Computed values

r2SCAN run on NbRh4In3 (I4/mmm) finished: plasma energy ħω_p = 2.51 eV, RMS Fermi velocity = 4.34 ×10⁵ m/s, product of electrical resistivity ρ and carrier mean free path λ = 36.4 ×10⁻¹⁶ Ω m², min. plasma freq. = 2.31 eV, largest principal value of ωp = 2.60 eV, figure of merit ρλ along the optimal transport axis = 33.6 ×10⁻¹⁶ Ω m²
r2SCAN run on MgRuSi₂ (Cmcm) finished: plasma energy ħω_p = 2.19 eV, RMS Fermi velocity = 4.10 ×10⁵ m/s, product of electrical resistivity ρ and carrier mean free path λ = 51.1 ×10⁻¹⁶ Ω m², min. plasma freq. = 2.03 eV, largest principal value of ωp = 2.37 eV, figure of merit ρλ along the optimal transport axis = 46.7 ×10⁻¹⁶ Ω m²
r2SCAN run on MgTi2Co2 (P4/mbm) finished: plasma energy ħω_p = 2.49 eV, RMS Fermi velocity = 2.36 ×10⁵ m/s, product of electrical resistivity ρ and carrier mean free path λ = 20.0 ×10⁻¹⁶ Ω m², min. plasma freq. = 2.34 eV, largest principal value of ωp = 2.55 eV, figure of merit ρλ along the optimal transport axis = 18.9 ×10⁻¹⁶ Ω m²
r2SCAN run on CeO₂Sb₂UZn₂ (P4mm) finished: plasma energy ħω_p = 0.66 eV, RMS Fermi velocity = 2.31 ×10⁵ m/s, product of electrical resistivity ρ and carrier mean free path λ = 333 ×10⁻¹⁶ Ω m², min. plasma freq. = 0.23 eV, largest principal value of ωp = 0.80 eV, figure of merit ρλ along the optimal transport axis = 245 ×10⁻¹⁶ Ω m²
r2SCAN run on MoVW (C2/m) finished: plasma energy ħω_p = 6.62 eV, RMS Fermi velocity = 7.02 ×10⁵ m/s, product of electrical resistivity ρ and carrier mean free path λ = 8.32 ×10⁻¹⁶ Ω m², min. plasma freq. = 6.41 eV, largest principal value of ωp = 6.75 eV, figure of merit ρλ along the optimal transport axis = 7.79 ×10⁻¹⁶ Ω m²
r2SCAN run on SrAu2Al3 (C2/m) finished: plasma energy ħω_p = 4.46 eV, RMS Fermi velocity = 6.16 ×10⁵ m/s, product of electrical resistivity ρ and carrier mean free path λ = 16.5 ×10⁻¹⁶ Ω m², min. plasma freq. = 3.25 eV, largest principal value of ωp = 5.54 eV, figure of merit ρλ along the optimal transport axis = 11.7 ×10⁻¹⁶ Ω m²
r2SCAN run on B₄ScTi (P6/mmm) finished: plasma energy ħω_p = 5.33 eV, RMS Fermi velocity = 6.44 ×10⁵ m/s, product of electrical resistivity ρ and carrier mean free path λ = 11.3 ×10⁻¹⁶ Ω m², min. plasma freq. = 5.15 eV, largest principal value of ωp = 5.42 eV, figure of merit ρλ along the optimal transport axis = 10.9 ×10⁻¹⁶ Ω m²
r2SCAN run on MgMn₄S₆ (P1̄) finished: plasma energy ħω_p = 0.47 eV, RMS Fermi velocity = 1.31 ×10⁵ m/s, product of electrical resistivity ρ and carrier mean free path λ = 316 ×10⁻¹⁶ Ω m², min. plasma freq. = 0.38 eV, largest principal value of ωp = 0.60 eV, figure of merit ρλ along the optimal transport axis = 216 ×10⁻¹⁶ Ω m²
r²SCAN+rVV10 run on Bi₄IrPt (P2/m) finished: plasma energy ħω_p = 6.61 eV, RMS Fermi velocity = 8.71 ×10⁵ m/s, product of electrical resistivity ρ and carrier mean free path λ = 10.4 ×10⁻¹⁶ Ω m², min. plasma freq. = 5.90 eV, largest principal value of ωp = 7.17 eV, figure of merit ρλ along the optimal transport axis = 9.02 ×10⁻¹⁶ Ω m²
r2SCAN run on InRh₂Ti (Fm3̄m) finished: plasma energy ħω_p = 3.65 eV, RMS Fermi velocity = 3.08 ×10⁵ m/s, product of electrical resistivity ρ and carrier mean free path λ = 12.2 ×10⁻¹⁶ Ω m²
r2SCAN run on Ga₂Pt₂Rh (P3̄m1) finished: plasma energy ħω_p = 5.12 eV, RMS Fermi velocity = 8.85 ×10⁵ m/s, product of electrical resistivity ρ and carrier mean free path λ = 19.3 ×10⁻¹⁶ Ω m², min. plasma freq. = 4.21 eV, largest principal value of ωp = 5.52 eV, figure of merit ρλ along the optimal transport axis = 17.4 ×10⁻¹⁶ Ω m²
r2SCAN run on Au₃SnSr₂Zn₄ (P4̄m2) finished: plasma energy ħω_p = 4.62 eV, RMS Fermi velocity = 6.19 ×10⁵ m/s, product of electrical resistivity ρ and carrier mean free path λ = 15.8 ×10⁻¹⁶ Ω m², min. plasma freq. = 2.35 eV, largest principal value of ωp = 5.41 eV, figure of merit ρλ along the optimal transport axis = 11.7 ×10⁻¹⁶ Ω m²
r2SCAN run on NRh₂Zr₆ (P2₁/c) finished: plasma energy ħω_p = 1.68 eV, RMS Fermi velocity = 1.80 ×10⁵ m/s, product of electrical resistivity ρ and carrier mean free path λ = 33.5 ×10⁻¹⁶ Ω m², min. plasma freq. = 1.43 eV, largest principal value of ωp = 1.88 eV, figure of merit ρλ along the optimal transport axis = 27.2 ×10⁻¹⁶ Ω m²
r2SCAN run on Al₁₂La (I4/mmm) finished: plasma energy ħω_p = 6.38 eV, RMS Fermi velocity = 8.04 ×10⁵ m/s, product of electrical resistivity ρ and carrier mean free path λ = 10.6 ×10⁻¹⁶ Ω m², min. plasma freq. = 6.29 eV, largest principal value of ωp = 6.56 eV, figure of merit ρλ along the optimal transport axis = 10.1 ×10⁻¹⁶ Ω m²
r2SCAN run on Ag₃GaMg (P2₁/c) finished: plasma energy ħω_p = 5.66 eV, RMS Fermi velocity = 8.76 ×10⁵ m/s, product of electrical resistivity ρ and carrier mean free path λ = 14.4 ×10⁻¹⁶ Ω m², min. plasma freq. = 5.10 eV, largest principal value of ωp = 5.94 eV, figure of merit ρλ along the optimal transport axis = 13.1 ×10⁻¹⁶ Ω m²
r2SCAN run on Ga₂Pd₉Y (P4/mmm) finished: plasma energy ħω_p = 3.47 eV, RMS Fermi velocity = 3.27 ×10⁵ m/s, product of electrical resistivity ρ and carrier mean free path λ = 16.0 ×10⁻¹⁶ Ω m², min. plasma freq. = 3.00 eV, largest principal value of ωp = 3.68 eV, figure of merit ρλ along the optimal transport axis = 14.6 ×10⁻¹⁶ Ω m²
r2SCAN run on Co₃MgSc₄ (P4/mmm) finished: plasma energy ħω_p = 3.63 eV, RMS Fermi velocity = 5.20 ×10⁵ m/s, product of electrical resistivity ρ and carrier mean free path λ = 21.7 ×10⁻¹⁶ Ω m², min. plasma freq. = 3.14 eV, largest principal value of ωp = 3.85 eV, figure of merit ρλ along the optimal transport axis = 19.0 ×10⁻¹⁶ Ω m²
r2SCAN run on Ag₆CaMg₅ (Immm) finished: plasma energy ħω_p = 6.14 eV, RMS Fermi velocity = 9.56 ×10⁵ m/s, product of electrical resistivity ρ and carrier mean free path λ = 13.2 ×10⁻¹⁶ Ω m², min. plasma freq. = 5.63 eV, largest principal value of ωp = 6.39 eV, figure of merit ρλ along the optimal transport axis = 12.2 ×10⁻¹⁶ Ω m²
r2SCAN run on Hf₃Ru₄Zn (P4/mmm) finished: plasma energy ħω_p = 4.92 eV, RMS Fermi velocity = 5.91 ×10⁵ m/s, product of electrical resistivity ρ and carrier mean free path λ = 12.7 ×10⁻¹⁶ Ω m², min. plasma freq. = 4.90 eV, largest principal value of ωp = 4.93 eV, figure of merit ρλ along the optimal transport axis = 12.0 ×10⁻¹⁶ Ω m²
r2SCAN run on OPtTi₃ (I4/mcm) finished: plasma energy ħω_p = 3.05 eV, RMS Fermi velocity = 2.64 ×10⁵ m/s, product of electrical resistivity ρ and carrier mean free path λ = 15.4 ×10⁻¹⁶ Ω m², min. plasma freq. = 2.56 eV, largest principal value of ωp = 3.85 eV, figure of merit ρλ along the optimal transport axis = 10.5 ×10⁻¹⁶ Ω m²
r2SCAN run on CoFe₆Ir (Cmmm) finished: plasma energy ħω_p = 4.88 eV, RMS Fermi velocity = 5.95 ×10⁵ m/s, product of electrical resistivity ρ and carrier mean free path λ = 13.9 ×10⁻¹⁶ Ω m², min. plasma freq. = 4.59 eV, largest principal value of ωp = 5.10 eV, figure of merit ρλ along the optimal transport axis = 12.3 ×10⁻¹⁶ Ω m²
r2SCAN run on La3Rh2Al4 (C2/m) finished: plasma energy ħω_p = 2.47 eV, RMS Fermi velocity = 2.82 ×10⁵ m/s, product of electrical resistivity ρ and carrier mean free path λ = 24.9 ×10⁻¹⁶ Ω m², min. plasma freq. = 2.18 eV, largest principal value of ωp = 2.77 eV, figure of merit ρλ along the optimal transport axis = 21.5 ×10⁻¹⁶ Ω m²
r2SCAN run on SrLaPd2P2 (P63/mmc) finished: plasma energy ħω_p = 3.73 eV, RMS Fermi velocity = 7.26 ×10⁵ m/s, product of electrical resistivity ρ and carrier mean free path λ = 26.3 ×10⁻¹⁶ Ω m², min. plasma freq. = 0.53 eV, largest principal value of ωp = 4.55 eV, figure of merit ρλ along the optimal transport axis = 17.7 ×10⁻¹⁶ Ω m²
r2SCAN run on Ag₂GaS₄Sr (I4̄2m) finished: plasma energy ħω_p = 2.16 eV, RMS Fermi velocity = 2.92 ×10⁵ m/s, product of electrical resistivity ρ and carrier mean free path λ = 35.8 ×10⁻¹⁶ Ω m², min. plasma freq. = 1.55 eV, largest principal value of ωp = 2.41 eV, figure of merit ρλ along the optimal transport axis = 30.9 ×10⁻¹⁶ Ω m²
r2SCAN run on Ca₅Zn₄ (C2/m) finished: plasma energy ħω_p = 3.85 eV, RMS Fermi velocity = 4.53 ×10⁵ m/s, product of electrical resistivity ρ and carrier mean free path λ = 16.3 ×10⁻¹⁶ Ω m², min. plasma freq. = 2.36 eV, largest principal value of ωp = 4.51 eV, figure of merit ρλ along the optimal transport axis = 12.4 ×10⁻¹⁶ Ω m²
r2SCAN run on AsNbTi (Pnma) finished: plasma energy ħω_p = 3.06 eV, RMS Fermi velocity = 3.49 ×10⁵ m/s, product of electrical resistivity ρ and carrier mean free path λ = 19.6 ×10⁻¹⁶ Ω m², min. plasma freq. = 2.70 eV, largest principal value of ωp = 3.30 eV, figure of merit ρλ along the optimal transport axis = 17.1 ×10⁻¹⁶ Ω m²
r2SCAN run on LaGa2Al (C2/m) finished: plasma energy ħω_p = 2.60 eV, RMS Fermi velocity = 6.02 ×10⁵ m/s, product of electrical resistivity ρ and carrier mean free path λ = 46.3 ×10⁻¹⁶ Ω m², min. plasma freq. = 2.19 eV, largest principal value of ωp = 2.87 eV, figure of merit ρλ along the optimal transport axis = 40.2 ×10⁻¹⁶ Ω m²
r2SCAN run on Al₂Ga₅Mg₄ (P2/m) finished: plasma energy ħω_p = 7.73 eV, RMS Fermi velocity = 10.5 ×10⁵ m/s, product of electrical resistivity ρ and carrier mean free path λ = 9.38 ×10⁻¹⁶ Ω m², min. plasma freq. = 7.20 eV, largest principal value of ωp = 8.18 eV, figure of merit ρλ along the optimal transport axis = 8.30 ×10⁻¹⁶ Ω m²
r²SCAN+rVV10 run on AsLa₈S₄Se₃ (R3̄m) finished: plasma energy ħω_p = 3.37 eV, RMS Fermi velocity = 5.00 ×10⁵ m/s, product of electrical resistivity ρ and carrier mean free path λ = 23.0 ×10⁻¹⁶ Ω m², min. plasma freq. = 2.95 eV, largest principal value of ωp = 3.56 eV, figure of merit ρλ along the optimal transport axis = 20.9 ×10⁻¹⁶ Ω m²
r2SCAN run on Ti4Ru5In (P4/mmm) finished: plasma energy ħω_p = 3.81 eV, RMS Fermi velocity = 5.84 ×10⁵ m/s, product of electrical resistivity ρ and carrier mean free path λ = 21.6 ×10⁻¹⁶ Ω m², min. plasma freq. = 2.80 eV, largest principal value of ωp = 4.23 eV, figure of merit ρλ along the optimal transport axis = 17.8 ×10⁻¹⁶ Ω m²
r2SCAN run on CePt (Cmcm) finished: plasma energy ħω_p = 4.45 eV, RMS Fermi velocity = 3.08 ×10⁵ m/s, product of electrical resistivity ρ and carrier mean free path λ = 10.6 ×10⁻¹⁶ Ω m², min. plasma freq. = 3.94 eV, largest principal value of ωp = 4.95 eV, figure of merit ρλ along the optimal transport axis = 9.00 ×10⁻¹⁶ Ω m²
r2SCAN run on Mn4SbSe8 (R-3m) finished: plasma energy ħω_p = 1.76 eV, RMS Fermi velocity = 3.15 ×10⁵ m/s, product of electrical resistivity ρ and carrier mean free path λ = 53.5 ×10⁻¹⁶ Ω m², min. plasma freq. = 1.47 eV, largest principal value of ωp = 1.88 eV, figure of merit ρλ along the optimal transport axis = 47.4 ×10⁻¹⁶ Ω m²